First-principles data

HSE06@PBE run on Li₂NbBiO₆ (R3̄, No. 148), ε_biax = +0.8% in the (0001) plane finished: calculated smallest valence-to-conduction band gap at the same k-point = 3.232 eV
r²SCAN+rVV10 run on Sn₂PI (Pmc2₁, No. 26) finished: N(E_F) = 0.218 states/eV per atom
DFT (r2SCAN) run on LaGa₂ (P6/mmm, No. 191) (remark: doubtful) finished: near-Fermi-level density of states (DOS, window half-width ≈ 0.2 eV) = 0.458 states/eV per atom, avg. Fermi velocity v_F = 5.211 10⁵ m/s
PBE+U run on BaCuMnF₆ (P3̄1c, No. 163) finished: volume per atom = 16.5 Å^3/atom
DFT (LDA) run on InGa₃Se₃S (P3m1, No. 156), ε = +1.5% along [0001], all other strain components zero finished: hole conductivity effective mass (directional harmonic mean) = 0.238 m_0, strain energy = 0.392 meV per atom, uniaxial stress σ (positive in tension) = 0.476 GPa
DFT (PBE) run on YSc₂N₃ (P3̄m1, No. 164) finished: lowest q = 0 optical phonon frequency ν_opt (minus sign if imaginary) = 143.6 cm⁻¹
DFT (r2SCAN) run on CuInSn (I4mm), at 1 GPa finished: calculated bandgap energy = 0.00 eV
PET-OMat-S (machine-learned potential) run on K₃Na₃Au₆As₄ (Cm, No. 8) finished: lowest q = 0 optical phonon frequency ν_opt (minus sign if imaginary) = 24.88 cm⁻¹